Computed values

compound & symmetry & case & functional & formation energy [eV per atom] & observed \\
\hline
orthorhombic perovskite RbNbO3 & - & - & r²SCAN & -2.70 & - \\
B6As & Cmcm & - & r²SCAN & -0.19 & - \\
GeTaWS7 & P1 & - & r2SCAN+rVV10 & -0.71 & - \\
ThGaSi & Imma & - & r²SCAN & -0.68 & - \\
Ir2Zn3Sn5 & P3 & - & r²SCAN & -0.18 & - \\
PbNiO(BO3) & Pnma & - & r2SCAN+U & -1.74 & - \\
Sc2S9 & C2/c & - & r2SCAN+rVV10 & -0.95 & - \\
BiMg2Se3F & P4/mmm & - & r2SCAN+rVV10 & -1.44 & - \\
Au5Ge2As3 & P-1 & no spin & r2SCAN+rVV10 & -0.04 & - \\
Cr6PdGa4 & P4/mmm & - & GGA-PBEsol & -0.16 & - \\
alpha-GeTe & R3m & - & vdW-DF-cx & -0.10 & formation enthalpy -32.64 kJ/mol (298 K) \\
ZrNbFe4Sn2 & P4/mmm & - & rev-vdW-DF2 & -0.19 & - \\
BiGeTe3 & R3m & - & r2SCAN+rVV10 & -0.10 & - \\
BiMoSbSe5 & P1 & - & r2SCAN+rVV10 & -0.46 & - \\
MnSiO3 & C2/c & - & r2SCAN+U & -2.71 & MnSiO3 (rhodonite, P-1): formation enthalpy -1320.9 kJ/mol (298.15 K) \\
Ba2SnO3 & P2_1/c & - & r²SCAN & -2.38 & - \\